DFT results

V2CO in R-3m, rhombohedral, no spin by r2SCAN => heat of formation -1.32 eV/atom